Calculated properties

When an O atom (bonded to 2 In and 2 Zn; to 1 In and 3 Zn without the defect; 2.58 Å from the defect) at an O vacancy holding one H (charge +1; as H on metal; the missing O was bonded to 1 In and 2 Zn; nearest metals Zn at 1.9 Å, Zn at 2.0 Å, In at 2.3 Å, Zn at 2.8 Å and Zn at 3.1 Å) in amorphous In-Ga-Zn oxide (In:Ga:Zn = 5:1:6) is calculated with r2SCAN meta-GGA (remark: not checked against measurements; a learned potential made the glass; includes a lasting rearrangement of the glass; without the cell's charged background, about 0.2 eV higher per unit of positive charge; with the core hole its sign may differ), the initial-state O 1s core-level binding energy shift relative to the O average in the defect-free film is 0.00 eV and the initial-state chemical shift of the O 1s XPS binding energy from the same atom's defect-free value is 0.07 eV. We ran r²SCAN molecular dynamics on the recoil ejection of C from the surface of H-terminated 4H-SiC(0001) with one H bonded to every topmost Si (θ = 50° from the outward normal, φ random over open azimuths, C with 4 C-Si surface bonds sitting 2.10 Å beneath the highest atom, ER = 21.06 eV, 0.98 nm² cell, T = 0 K, one trajectory) and found that its outward z-displacement of C at time 4.67 fs is 0.52 Å, its outward z-displacement of C at time 10.02 fs is 1.02 Å, its outward z-displacement of C at time 16.2 fs is 1.55 Å, its outward z-displacement of C at time 22.5 fs is 2.06 Å, its outward z-displacement of C at time 28.93 fs is 2.51 Å and its outward z-displacement of C at time 37.51 fs is 3.03 Å. When HCl-modified AlN(0001) (6.0 HCl adsorbed per nm², top Al initially 75% OH-capped and 25% H2O-capped) (surface area of 1.00 nm² per cell) is calculated with r²SCAN+rVV10 (remark: a rebuilt layer, which a real surface needn't reach; the polar slab has an unscreened field; the starting surface has a lower form), the valence band maximum of the slab's upper half relative to vacuum is -7.13 eV and the conduction band minimum of the slab's upper half relative to vacuum is -2.80 eV. We ran r2SCAN meta-GGA on (100) cleavage of BN [F-43m, no. 216] (cleaved between atomic layers 0.90 Å apart, one surface B-terminated and the other N-terminated) and found that its areal density of broken bonds is 30.7 per nm² and its longitudinal elastic constant normal to the plane is 823 GPa. When F on O's site next to Y on Hf's site in HfSiO4 [I41/amd] (charge +1, spin 1/2, about Cs symmetry, nucleus: O with 1 Si at 1.69 Å, 1 Hf at 2.27 Å and 1 Y at 2.45 Å, with the most spin) is calculated with r²SCAN on HSE06 geometries, the ¹⁷O quadrupole coupling constant is -6.16 MHz and the atomic spin population (Voronoi partitioning) is 0.441 electrons. We ran LAK on r²SCAN geometries on an O atom (bonded to 3 In at 2.02 to 2.08 Å) in amorphous indium gallium zinc oxide with an atomic ratio of In:Ga:Zn = 3:1:1 (pristine structure from quench run 5) (remark: such values missed their lab check; a learned potential made the glass) and found that its C_Q (e²qQ/h) of ¹⁷O is 4.38 MHz. When the etch step H2O2(g) → H2O (near the surface, with no covalent bond to it) + O (on the site's own Si and its neighbour Si), with the surface's Si-Si parted (the first reaction of H2O2 near the Si-Si back bond of (*Si)(*SiH)SiF2; once the site has reacted with 1 HF) on Si(110), with one H on each top Si atom (1.25 nm² cell) is calculated with r²SCAN+rVV10 (remark: its k-points omit Γ, so the gap may be too wide), the calculated electronic gap of the starting thin slab model, counting surface states is 2.05 eV, the calculated band gap of the thin slab at the transition state, including surface states is 1.39 eV and the calculated gap between the highest occupied and lowest unoccupied levels of the thin slab with adsorbed products, including surface states is 2.06 eV. We ran r²SCAN with half a core hole on an O atom (neighbours Zn at 1.98 Å (which has 4 O), In at 2.11 Å (5 O), Zn at 2.14 Å (4 O), In at 2.19 Å (5 O)) in amorphous InZnO_x (In/Zn = 2/1) (quenched, defect-free, sample ID 8, 1 eV broadening applied, energy calibrant: measured ZnO peak) (remark: not checked against measurements; a learned potential made the glass) and found that its maximum cross-section σ_max of the 1st of 3 O K-edge absorption peaks is 1.02 Mb, its O K-edge XANES peak height (absolute cross section, 2nd of 3 peaks) is 1.06 Mb and its O K-edge absorption cross section at the 3rd of 3 peaks is 0.84 Mb. We ran DD-r²SCAN on the oxygen self-interstitial (O_i) in monoclinic O2Zr [P2_1/c, no. 14] (μ_tot(q = +1) = 1 μB, μ_tot(q = 0) = 0 μB) (remark: one charge is never the lowest (negative U); such values missed their lab check) and found that its classical (Franck-Condon) emission energy for radiative electron capture at charge +1 is 2.89 eV. We ran DD-r²SCAN on the magnesium-phosphorus pair (Mg_Si–P_Si) in quartz (O2Si) [P3_221, no. 154] (μ_tot(q = +2) = 1 μB, μ_tot(q = +1) = 0 μB) (remark: it has rearranged away from the named sites; such values missed their lab check) and found that its luminescence band width at 0 K for capture of an electron by the defect with charge +2 is 0.67 eV. We ran r2SCAN meta-GGA on a Ga atom (bonded to 4 O; 3.15 Å from the defect) at an O vacancy with two H 2.1 and 4.1 Å away (charge +2; as one H on metal and a hydroxyl; the missing O was bonded to 1 In and 2 Ga; the metals nearest to the vacant site are Ga at 2.4 Å, In at 2.5 Å, Ga at 2.6 Å, In at 3.2 Å and In at 3.3 Å) in amorphous indium gallium zinc oxide with an atomic ratio of In:Ga:Zn = 3:2:1 (remark: such values missed their lab check; a learned potential made the glass) and found that its quadrupole interaction constant C_Q of the ⁷¹Ga nucleus is 26.5 MHz and its electric field gradient asymmetry parameter is 0.89. We ran binary-encounter-Bethe (BEB) theory on G0W0 levels//ωB97X-D3(BJ) on gaseous Pt(PF3) (name: (trifluorophosphine)platinum) (remark: not checked against measurements) and found that its total electron-impact ionization cross section at 70 eV is 13.5 Å², its total electron-impact ionization cross section at 100 eV is 13.6 Å², its total electron-impact ionization cross section at 200 eV is 11.5 Å², its total electron-impact ionization cross section at 500 eV is 7.18 Å² and its total electron-impact ionization cross section at 1000 eV is 4.47 Å².